Calculated properties

Compound & Space group & Theory & Result \\
\hline
triclinic Ba2 O24 Ti11 & No. 1 & r²SCAN & elastic constant C$_{45}$ 6.3 GPa; elastic constant C$_{46}$ 8.0 GPa; elastic constant C$_{56}$ 6.6 GPa \\
monoclinic Co2 In5 Zr4 & No. 10 & r²SCAN & d ln M/d ln V 1.88; bulk modulus (K) 99.3 GPa \\